When an In atom (bonded to 5 O; 3.69 Å from the defect) at an O vacancy (charge +2; the missing O was bonded to 1 In, 1 Ga and 1 Zn; nearest metals In at 2.6 Å, Zn at 2.7 Å, Zn at 2.8 Å, Ga at 2.9 Å and In at 3.1 Å) in a-InGaZnO<sub>4</sub> cooled at a rate of 270 × 10¹² K/s is calculated with LAK on r²SCAN geometries (remark: such values missed their lab check, which had only other elements; a learned potential made the glass; includes a lasting rearrangement of the glass), the indium-115 quadrupolar coupling C_Q is 261 MHz.